First-principles data

With r2SCAN with a full core hole, we obtain for an O atom (neighbours Ga at 1.84 Å (which has 4 O), Zn at 1.94 Å (4 O), In at 2.08 Å (5 O); 3.29 Å from the defect) at an O vacancy (charge 0; the missing O was bonded to 1 In, 1 Ga and 1 Zn; nearest metals Zn at 1.6 Å, Ga at 1.8 Å, In at 2.5 Å, Zn at 2.6 Å and In at 3.1 Å) in amorphous InGaZnO4 with a low mass density of 5.24 g cm⁻³ (1 eV broadening, energies calibrated against the measured ZnO peak) (remark: not checked against measurements; a learned potential made the glass) an O K-edge absorption intensity at the top of peak 1 of 3 (as a cross section) of 0.66 Mb, a cross section at the 2nd of 3 maxima in the O K-edge NEXAFS of 1.35 Mb and a σ_abs at the 3rd of 3 O K-edge peaks of 0.43 Mb.